Computed values

When Ti_Ga in GaSb (net spin moment: 1 μB for charge 0, 2 μB for charge -1) is calculated with HSE06, the E(0/−) - E_VBM is 0.49 eV and the E_CBM - E(0/−) is 0.27 eV. We ran r2SCAN+rVV10 on CO_S substitutional complex in monolayer 1T-HfS2 without substrate (remark: the same atoms are lower as another defect; one charge is never the lowest in HSE06 (negative U); such values missed their lab check) and found that its E(+/0) - E_VBM is 0.54 eV, its E_CBM - E(+/0) is 1.08 eV and its Fermi-level position of the +1/0 charge-state transition, with the vacuum level as zero is -6.17 eV. When interstitial Ru in MgZnO2 (Pmc21) (an ordered alloy) is calculated with DD-RSH-CAM (remark: a lower state may be missing; less sure for a partly filled d or f shell; the host's gap may be too wide; this method missed its lab check), the E(4+/3+) - E_VBM is 1.49 eV, the E_CBM - E(4+/3+) is 4.24 eV, the E(3+/2+) - E_VBM is 2.39 eV and the E_CBM - E(3+/2+) is 3.34 eV. We ran G0W0 from r2SCAN + r2SCAN relaxation energies on interstitial Cu in rutile GeO2 (P42/mnm) (remark: a lower state may be missing; less sure for a partly filled d or f shell; the host's gap may be too narrow; not converged with the cell's size; not checked against measurements) and found that its E(2+/+) - E_VBM is 2.84 eV. Experiment gives Si (Fd-3m) a defect level above the valence band of 0.26 eV (single crystal, for Ru, donor, interstitial, DLTS) and a defect level above the valence band of 0.26 eV (for Ru, donor, interstitial (uncertain)). When Ru_i in Si (net spin moment: 1 μB for charge +1, 2 μB for charge 0) is calculated with DD-r2SCAN, the E(+/0) - E_VBM is 0.07 eV and the E_CBM - E(+/0) is 1.08 eV. We ran DD-r2SCAN on the B_C–Ga_Si center in 4H-SiC (ground-state structure at each charge state q) (remark: not checked against measurements) and found that its E(0/−) - E_VBM is 1.14 eV, its linear pressure coefficient of ε(0/-1) − E_VBM is 1 meV/GPa and its pressure coefficient of the depth of the (0/-1) charge transition level below the conduction band edge is 2 meV/GPa. We ran G0W0 from r2SCAN + r2SCAN+rVV10 relaxation energies on Pd on Mg's site in Mg3CdTe4 (P-43m) (an ordered alloy) (remark: spin-orbit coupling matters here, and is left out; less sure for a partly filled d or f shell; the host's gap may be too narrow; not converged with the cell's size; not checked against measurements) and found that its E(−/2−) - E_VBM is 2.85 eV. We ran HSE06 on r2SCAN geometries on an extra Y atom in fluorosilicate glass (SiOF) with 7% F (mean over cells' lowest sites) (remark: not checked against measurements; the glass is a bond-switching model; charge or spin leaves the guest in some cells) and found that its E(+/0) - E_VBM is 6.08 eV. When the Ca_Al–Si_Al center in alpha-Al2O3 (ground-state structure at each charge state q) is calculated with r2SCAN (remark: its two charges lie on unlike sites or axes; not checked against measurements), the E(0/2−) - E_VBM is 6.55 eV, the linear pressure coefficient of ε(0/-2) − E_VBM is 41 meV/GPa and the pressure coefficient of the depth of the (0/-2) charge transition level below the conduction band edge is 8 meV/GPa. When Te on P's site in GaAl3P4 (P-43m) (an ordered alloy) is calculated with DD-RSH-CAM + a hydrogenic model with r2SCAN's band mass (remark: this method missed its lab check), the E(+/0) - E_VBM is 2.31 eV and the E_CBM - E(+/0) is 0.15 eV. When Pd_W in WO3 (P21/c) is calculated with r2SCAN with HSE06 band edges (remark: less sure for a partly filled d or f shell; the host's gap is unsure), the E(+/−) - E_VBM is 1.27 eV, the E_CBM - E(+/−) is 1.83 eV, the E(−/2−) - E_VBM is 1.35 eV, the E_CBM - E(−/2−) is 1.76 eV, the E(2−/3−) - E_VBM is 2.43 eV and the E_CBM - E(2−/3−) is 0.68 eV. We ran DD-r2SCAN on the Sr_Hf–Li_i center in monoclinic HfO2 (P21/c) (net spin moment: 0 μB for charge +1, 1 μB for charge 0) (remark: one charge is never the lowest (negative U)) and found that its E(+/0) - E_VBM is 1.57 eV and its E_CBM - E(+/0) is 5.01 eV. We ran r2SCAN with HSE06 band edges + a hydrogenic model with r2SCAN's band mass on Se_Sb in Al8SbAs7 (F-43m) (chemically ordered alloy) (remark: this method missed its lab check) and found that its E(+/0) - E_VBM is 1.62 eV and its E_CBM - E(+/0) is 0.03 eV. When the Al_Sc–V_O center in bixbyite Sc2O3 (ground-state structure at each charge state q) is calculated with r2SCAN (remark: its two charges lie on unlike sites or axes; not checked against measurements), the E(2+/+) - E_VBM is 3.01 eV, the linear pressure coefficient of ε(+2/+1) − E_VBM is -13 meV/GPa and the pressure coefficient of the depth of the (+2/+1) charge transition level below the conduction band edge is 21 meV/GPa. Experimentally, GaP (F-43m) has a defect level above the valence band of 0.68 eV (for Cu, acceptor). Experimentally, GaP (zincblende, F-43m) has a defect level above the valence band of 0.39 eV (for Cu, deep acceptor). When Cu_Ga in GaP (net spin moment: 2 μB for charge 0, 1 μB for charge -1) is calculated with DD-r2SCAN, the E(0/−) - E_VBM is 0.40 eV and the E_CBM - E(0/−) is 1.95 eV. When the V_Ge–V_Ge center in Ge (ground-state structure at each charge state q) is calculated with HSEsol (remark: the spin is unsure), the E(2−/3−) - E_VBM is 0.62 eV, the linear pressure coefficient of ε(-2/-3) − E_VBM is 9 meV/GPa and the pressure coefficient of the depth of the (-2/-3) charge transition level below the conduction band edge is 39 meV/GPa.